First-principles data

KCdSb (space group P4/nmm, tetragonal), C_Sb defect, in the growth that favours it most
functional: r2SCAN+rVV10 with HSE06 band edges
formation energy with Fermi level at valence band top (charge +1): 4.58 eV
formation energy with Fermi level at valence band top (charge 0): 4.07 eV
formation energy with Fermi level at valence band top (charge -1): 4.38 eV

CaF2 (space group Fm-3m), La on Ca's site next to a vacancy of F
functional: DFT-HSE06
remark: La_Ca–v_F(+2) is lower with its parts further apart; shallow levels aren't counted
highest stable charge: 2 e

CaCuIn2(0 0 1) (space group Cmcm, orthorhombic), CaCu termination above In and, on the other side, In termination above In
functional: DFT-r2SCAN
mean surface energy: 1.05 J/m²
mean tensile surface stress averaged over directions: 0.2 N/m

BaSi4O9 (space group P-6c2), As on Si's site, site 6k at 0.45 0.03 0.25
functional: DFT-HSE06
transition level above valence band (+1/-1): 3.38 eV
transition level below conduction band (+1/-1): 2.81 eV

NdPd2O4 (space group I41/a), (101) surface, ending in O over NdO
functional: DFT-r2SCAN
work function: 4.63 eV

BiFe(SeO3)3(0 0 1) (space group P212121, orthorhombic), Se termination above O, from the bulk band edges
functional: DFT-HSE06
ionization energy: 7.34 eV

BaYFe2O5 (space group P4/mmm, tetragonal)
functional: r2SCAN+U
energy above hull: 36 meV/atom
density: 6.02 g/cm³

LaPtGa2Al(0 1 1) (space group Imm2, orthorhombic), a half-occupied layer of La termination above Al
functional: DFT-r2SCAN
work function: 3.01 eV

CaCu2Si2 (space group I4/mmm), (001) surface, ending in half a plane of Ca over Si
functional: DFT-r2SCAN
tensile surface stress averaged over directions: 0.2 N/m

La2NCl3(0 1 0) (space group Ibam, orthorhombic), Cl termination above La
functional: DFT-r2SCAN
outer atoms move out from slab middle (Cl): 0.02 Å

ScCr6Ge6 (space group Amm2, orthorhombic), neutral V_Sc defect, Sc-rich
functional: DFT-r2SCAN
formation energy: 2.96 eV

Mg2CdO3 (space group P-3m1, trigonal), N_O defect, site 2d at 1/3 2/3 0.81
functional: r2SCAN with HSE06 band edges
zero phonon line (hole capture at charge -1): 1.97 eV
relaxation energy (hole capture at charge -1): 0.77 eV
mean phonon energy (hole capture at charge -1): 54 meV
lower bound on the Huang Rhys factor (hole capture at charge -1): 14.3
classical barrier to nonradiative capture (hole capture at charge -1): 0.46 eV
emission peak if radiative (hole capture at charge -1): 1.19 eV